First-principles data

DFT-r2SCAN predicts that the (001) surface of Lu2ZrN3 [I4/mmm] has a work function of 1.64 eV. DFT-r2SCAN predicts that the (201) surface of Si6 Ta1 W2 [C222] has a work function of 4.42 eV.